Calculated properties

We ran ωB97X-D3(BJ) on gaseous SiMe3(OiPr)⁺ (doublet, cation of: isopropoxytrimethylsilane) and found that its largest C–Si–O bond angle is 118 degrees.

When the gas-phase dissociative ionization e⁻ + ZrCl2(OMe) → ZrCl(OMe)⁺ + Cl + 2 e⁻ is calculated with r2SCAN-D4//ωB97X-D3(BJ) (remark: not checked against measurements), the thermodynamic threshold (T = 0 K) is 11.80 eV.

We ran r2SCAN ΔSCF on a Ga atom (neighbours O at 1.84, 1.93, 2.10, 2.15 and 2.26 Å; H at 1.68 Å; nearest metal Ga at 2.93 Å; 1.68 Å from the defect) at interstitial H (charge -1; as H on metal; nearest metals Ga at 1.7 Å, Ga at 2.0 Å, Ga at 2.2 Å, Ga at 2.7 Å and Ga at 2.9 Å) in a-GaZnO (Ga:Zn = 5:1) (remark: not checked against measurements; a learned potential made the glass; usually not the lowest form at this charge; without the cell's charged background, about 0.2 eV higher per unit of positive charge) and found that its ΔBE(Ga 2p) relative to the Ga mean in the defect-free film is -0.38 eV.

We ran r2SCAN+rVV10 on the reaction C4H4N* + H2 → pyrrole + H* at a full inhibitor layer of pyrrole (bound by pyrrole → C4H4N* + ½ H2; 4.6 per nm²) on Mo(110) (clean surface) (simulation cell cross-section 1.54 nm²) (remark: this method missed its lab check on layers' densities and losses) and found that its ΔE_rxn (separated reactants → adsorbed products) is -0.28 eV, its reaction energy including product desorption, relative to the separated reactants is 0.35 eV and its product desorption energy is 0.63 eV.

We ran B2GP-PLYP-D3(BJ)//ωB97X-D3(BJ) on the unimolecular decomposition of AuBr2(g) to AuBr(g) and Br(g) (remark: not checked against measurements) and found that its bond dissociation energy (BDE) at 0 K is 2.19 eV.

When the reaction H* + H* → H2(g) (recombinative desorption) at neighbouring atoms of two dimers in one row (Si-H and Si-H) on H-covered Si(001)-2×1 with one Sn atom in place of the first atom's dimer partner (periodic surface cell, 2.36 nm²) is calculated with RPBE//r2SCAN+rVV10 (remark: r2SCAN+rVV10 missed its lab check on barriers), the activation energy barrier (E_a) is 2.14 eV, the reverse barrier from the adsorbed products is 0.02 eV and the energetic span of the reaction path, desorption included (largest rise from any state to a later one) is 2.14 eV.

When a substitutional molybdenum dopant in C (Fd-3m) (defect conc. 1E20/cm³, zero charge, 2 unpaired e⁻) is calculated with HSE06 (partly with r2SCAN force constants) + T-matrix and Boltzmann transport (remark: the same calculation in r2SCAN missed its lab check; leaves out scattering by the defect's spin or reorientation; from a small supercell, whose images affect the defect strongly), the κ_L (300 K, defect mass perturbation only) is 599 W/(m·K) and the lattice thermal conductivity κ_L at 300 K including only the force-constant perturbation of the defect is 755 W/(m·K).

We ran r²SCAN on a Zn atom (neighbours O at 1.93, 1.97, 2.09 and 2.19 Å; H at 1.82 Å; nearest metal In at 2.95 Å; 1.82 Å from the defect) at interstitial H (charge -1; as H on metal; nearest metals Zn at 1.8 Å, In at 2.0 Å, In at 2.4 Å, Ga at 2.7 Å and Ga at 2.7 Å) in a-InGaZnO4 obtained at a quenching rate of 3 K ps⁻¹ (remark: such values missed their lab check; a learned potential made the glass; usually not the lowest form at this charge) and found that its ⁶⁷Zn quadrupolar coupling constant C_Q is -14.9 MHz and its EFG asymmetry parameter η is 0.80.

We ran CCSD(T)//ωB97X-D3(BJ) on the gas-phase dissociative electron attachment e⁻ + Ti(SH)3 → Ti(SH)2⁻ + SH (remark: not checked against measurements; a ground state's spin is unsure) and found that its thermodynamic threshold (T = 0 K) is 2.08 eV.

When an oxygen vacancy in zircon-type HfSiO4 (charge -3, spin 1/2, about Cs symmetry, nucleus: O with 1 Si at 1.78 Å and 2 Hf at 2.05 to 2.17 Å, 3.79 Å from the atom with the most spin, mean of 2 alike) is calculated with r2SCAN on HSE06 geometries (remark: the state is in doubt), the eQV_zz/h at the ¹⁷O nucleus is 2.31 MHz and the spin density integrated over the atom's Voronoi cell is 0.016 electrons.

When a defect pair of a substitutional arsenic dopant and a substitutional platinum dopant in Si-I (charge 0, spin 1/2, about Cs symmetry, nucleus: Si with 4 Si at 2.35 to 2.36 Å, 3.85 Å from the atom with the most spin, mean of 2 alike) is calculated with r2SCAN on HSE06 geometries (remark: the isotropic part lacks core polarization), the Fermi-contact hyperfine coupling a for silicon-29 is -31.6 MHz and the anisotropic ²⁹Si hyperfine constant b (A∥ = a + 2b) is -3.52 MHz.

We ran DD-RSH-CAM on an interstitial platinum atom in 3C-SiC and found that its r_min(Pt–C), charge state q = +2 is 1.85 angstrom, its r_min(Pt–C), charge state q = +1 is 1.96 angstrom and its r_min(Pt–C), charge state q = 0 is 1.99 angstrom.

We ran HSE06 + transition-state theory with a kT/h prefactor on regular network O atom close to the interface of amorphous Al2O3 on amorphous In3GaZn2O8 (1.4 Å into the amorphous Al2O3 from interface 2, total charge +1, reaction: O-H → H on another O, sought towards the channel's middle) (remark: one path at one site in one model; not checked against measurements) and found that its log10 of the forward rate constant (s⁻¹) from the ZPE-corrected barrier at 125 °C is 5.1, its log10 of the forward rate constant (s⁻¹) from the ZPE-corrected barrier at 400 °C is 8.5, its log10(k_reverse [s⁻¹]) at 125 °C, incl. ZPE is -11.6 and its log10(k_reverse [s⁻¹]) at 400 °C, incl. ZPE is -1.4.

When the Σ83 (119)[1-10] symmetric tilt grain boundary in rock-salt TiN is calculated with r²SCAN (remark: not checked against measurements), the GB energy is 2.256 J/m^2 and the excess volume per area, ΔV/A is 1.06 angstrom.

When a defect pair of a zinc vacancy and an interstitial hydrogen atom in wurtzite ZnO (P6_3mc) (charge 0, spin 1/2, about C1 symmetry, nucleus: Zn with 4 O at 1.94 to 2.00 Å, 2.0 Å from the atom with the most spin, the lower in isotropic coupling's size of 2 such) is calculated with PBEsol on HSE06 geometries (remark: the isotropic part lacks core polarization), the a_iso(⁶⁷Zn) is -12.2 MHz and the Zn-67 anisotropic HFCC A_dip (A∥ = A_iso + 2A_dip) is -1.61 MHz.

We ran RPBE on a 6-atom Ni cluster on Co(0001) (lowest form found, unreacted with the surface) (remark: the same calculation in r2SCAN+rVV10 missed its lab check) and found that its average adatom–adatom binding energy per atom of the cluster, isolated-adatom reference (positive = attractive) is 0.46 eV, its energy required to detach a single atom from the cluster onto the bare surface as an isolated adatom is 0.76 eV, its per-atom energy with the bulk metal as zero is 0.40 eV, its cohesive energy per atom of the adsorbed cluster, including its bonding to the surface, vs. free atoms (positive = bound) is 3.74 eV, its fragmentation energy into adsorbed clusters of 4 and 2 atoms is 1.18 eV and its fragmentation energy into adsorbed clusters of 3 and 3 atoms is 1.13 eV.

When a germanium vacancy (V_Ge) near the interface of SiO2 with (001)-oriented Si0.75Ge0.25 biaxially strained to match silicon (2.1 Å deep in Si0.75Ge0.25 from interface 1, site coordinated by 1 Ge and 3 Si) is calculated with HISS (remark: one site in one model; a metastable level in HSE06; the defect moves or rebonds away from this site; includes a wider rearrangement of the stack; a lower state of another sort isn't counted; the same calculation in HSE06 missed its lab check), the E(0/-1) − E_V, with E_V of Si0.75Ge0.25 is 1.09 eV.

We ran rev-vdW-DF2 on the reaction Ta(N(CH3)2)4(NH3)* → Ta(N(CH3)2)4* + NH3* on N-terminated ε-TaN(10-11) and found that its tantalum-nitrogen distance in the activated complex (bond being broken) is 2.72 angstrom, its rigid-slab imaginary frequency at the first-order saddle point, given as a positive number is 94 cm^-1, its net Bader charge of the adsorbate at the transition state is 0.14 e and its ZPE correction to the forward barrier is -0.06 eV.

We ran rev-vdW-DF2//r2SCAN+rVV10 on the reaction C4H10N* + H2O → BuNH2 + OH* at a full inhibitor layer of butylamine (bound by BuNH2 → C4H10N* + ½ H2; 2.5 per nm²) on bare Ru(0001) (1.57 nm² cell) (remark: r2SCAN+rVV10 missed its lab check on layers' densities and losses) and found that its ΔE_rxn (separated reactants → adsorbed products) is -0.87 eV, its reaction energy including product desorption, relative to the separated reactants is 0.30 eV and its product desorption energy is 1.17 eV.

We ran transition-state theory on HSE06-D3(BJ)//r2SCAN+rVV10 on the reaction O-H* + Ru(acac)3 → O-Ru(acac)2* + Hacac (Ru(acac)3 = tris(acetylacetonato)ruthenium) on amorphous TiO2 film surface with an areal OH density of 4.1/nm² (1.46 nm² supercell, gas pressure 10 Pa) (remark: r2SCAN+rVV10 missed its lab check on sticking probabilities; a lower, reacted state exists; an upper limit; one patch of a glass that a learned potential made; the saddle covers only part of the step) and found that its log10 of the site-normalized net reaction rate in s⁻¹ at 150 °C, with competing channels neglected is -3.1, its log10 of the site-normalized net reaction rate in s⁻¹ at 250 °C, with competing channels neglected is -1.2, its log10 of the site-normalized net reaction rate in s⁻¹ at 350 °C, with competing channels neglected is -1.7 and its log10 of the site-normalized net reaction rate in s⁻¹ at 450 °C, with competing channels neglected is -2.0.

We ran ωB97X-D3(BJ) on gaseous SiH2(nPr) (name: dihydrido(propyl)silicon) and found that its distance from central Si to ligand H is 1.493 angstrom, its distance from central Si to ligand C is 1.878 angstrom, its C–Si–H angle is 111 degrees and its H–Si–H interatomic angle is 109 degrees.

We ran PBE0-D3(BJ)//ωB97X-D3(BJ) on the gas-phase dissociative ionization e⁻ + MoCl3(NEt2) → MoCl2(NEt2)⁺ (rearranged) + Cl + 2 e⁻ (remark: not checked against measurements) and found that its thermodynamic threshold (T = 0 K) is 10.91 eV.

We ran PBEsol on Co on Ta's site in Ta (Im-3m) (remark: this method missed its lab check) and found that its relaxation volume ΔV_rel is -7.7 Å³, its slope of the defect formation energy versus biaxial strain in the (110) plane (tensile positive) is 96 meV/% and its formation energy change per unit tensile strain under [100] uniaxial stress is 26 meV/%.

When the first transition state in the aqueous cleavage of the Si-N bond of Si(OH)3-N(SiH3)2 (a cluster model of silicon nitride) by HF with acetic acid (3 further explicit waters, etchant at 1 mol/L, its parts already together, associative path; at this point: Si-F forms) is calculated with ωB97M-V/SMD//B3LYP-D4, the bond order (Wiberg) of the Si–N linkage to the departing fragment is 0.75, the q_IAO(central Si) is 1.86 e, the IAO charge on the leaving N is -1.33 e and the WBI of the forming Si–F bond is 0.17.